Simulation summary

We ran transition-state theory on RPBE with r²SCAN+rVV10's prefactor on a single Mo adatom on a 1-ML pseudomorphic Zn overlayer on Cu(100) (remark: not checked against measurements; the adatom is metastable, as it's lower once it enters or rearranges the surface; the adatom is partly embedded, or the surface buckles under it; probably depends on the cell's size; the added element's arrangement is assumed; the prefactor is assumed, and may be tenfold off) and found that its atomic exchange rate per path, adatom with surface atom, at 25 °C is 350000 s⁻¹, its atomic exchange rate per path, adatom with surface atom, at 100 °C is 8.1e+06 s⁻¹, its atomic exchange rate per path, adatom with surface atom, at 250 °C is 2.9e+08 s⁻¹ and its atomic exchange rate per path, adatom with surface atom, at 400 °C is 2.1e+09 s⁻¹.